First-principles data

Calculations on an O vacancy with added 2 F near the interface of amorphous Al2O3 on amorphous InGaZnO4 (1.5 Å into the amorphous InGaZnO4 from interface 1) with DFT (r2SCAN) (remark: one site in one model; a nearby site is lower; a lower state of another sort isn't counted; a lower structure may be missing; not checked against measurements) yield a binding energy of 2 F atoms relative to separate interstitials 6.3 Å into amorphous InGaZnO4 (positive if bound), Fermi level at the amorphous InGaZnO4 valence-band edge of 2.23 eV.